formula & space group & case & method & remark & result \\
\hline
reaction Ta(N(CH3)2)5(g) + 2 SiH4(g) → TaSi2(s) + 5 CH3NCH2(g) + 13/2 H2(g) & - & - & ωB97M(2) with measured sublimation enthalpies and rev-vdW-DF2's formation energy of the solid & the same calculation in ωB97M-V missed its lab check & enthalpy change of the reaction at 298 K 4.93 eV \\
Ru₂Al₃ & I4/mmm & randomly distributed Al vacancies, Al-site fraction 20%, overall site fraction 12.0/100 & r2SCAN on PBEsol geometries & the lattice partly rebuilt itself on relaxing; a cell changed shape, which a film might not allow; not fully relaxed & N(EF) 0.49 states/(eV atom) \\
β-Si3N4(0001) with 6.0 NH2 and 6.0 NH per nm² & - & reaction N-H* + N-Hf(NEtMe)3* → (N)2Hf(NEtMe)2* + HNEtMe (later ligand exchange; following N-H* + Hf(NEtMe)4 → N-Hf(NEtMe)3* + HNEtMe; the grafted Hf is bonded to one NH and one NH2 of the surface), 1.50 nm² cell & r2SCAN+rVV10 & - & ZPE correction to Ea -0.12 eV; zero-point vibrational contribution to the energy of reaction to the separated products -0.02 eV \\
clean α-Al₂O₃(0001) surface & - & ordered monolayer of the carboxylic acid C13H26O2 (R-COOH → RCOO* + H*, R = dodecyl, H* on a surface anion) & r2SCAN+rVV10 on rev-vdW-DF2 geometries & not checked against measurements; a small difference, which magnifies errors & grafting energy per additional molecule between grafting densities of 2.56 and 3.41 nm⁻² (negative = favourable) -3.8 eV; grafting energy per additional molecule between grafting densities of 3.41 and 5.11 nm⁻² (negative = favourable) -2.9 eV \\
hydroxylated monoclinic HfO₂(1̄11) surface (2.3 terminal OH/nm², 2.3 bridging OH/nm²) & - & Hf atom (in C7H12HfNO; bonded to O, N and 5 C, and to 2 O of the surface) of the adsorbed product of the step O-Hf(C5H5)(NMe2)2* + H2O → O-Hf(C5H5)(NMe2)(OH)* + HNMe2 (earlier: HfCp(NMe2)3 binds at O-H and loses NMe2 as HNMe2), 0.76 nm⁻² coverage & r2SCAN ΔSCF on r2SCAN+rVV10 geometries & its lab check passed, but had no case like this; the product may have lower forms; less sure for a transition metal in a compound & Hf 4f7/2 CLS relative to the substrate component -0.11 eV; initial-state component of the Hf 4f7/2 binding energy shift with respect to the substrate line -0.08 eV; Hf 4f7/2 core-level shift from the substrate line (final-state part only) -0.03 eV \\
gaseous AlMe(OMe)2⁻ & - & doublet, anion of: dimethoxo(methyl)aluminium & ωB97X-D3(BJ) & the ion is at best metastable & charge on the Al atom from Hirshfeld population analysis (HPA) 0.17 e; Hirshfeld (stockholder) charge of the coordinated methyl group -0.33 e; stockholder (Hirshfeld) charge per MeO ligand -0.42 e; Hirshfeld Nα − Nβ for the Al atom 0.73; net Hirshfeld spin population (α − β) on Me 0.09; net Hirshfeld spin per methoxy fragment 0.09 \\
molecular O₂ interstitial defect in a-InGaZnO₄ & - & mean over sites next to voids & DFT (r2SCAN) & a learned potential made the glass; not checked against measurements, and a related check on crystals missed & effective U of the defect 0.32 eV \\
c-elemental silicon & - & B-vacancy pair (BSi–VSi), charge 0, spin 1/2, about Cs symmetry, nucleus: Si with 3 Si at 2.34 Å, with the most spin & hybrid DFT (HSE06) & the isotropic part lacks core polarization & smallest-magnitude principal value of the ²⁹Si hyperfine tensor -231 MHz; ²⁹Si A-tensor principal component of second-largest magnitude -231 MHz; silicon-29 hyperfine interaction along the principal axis of strongest coupling -401 MHz \\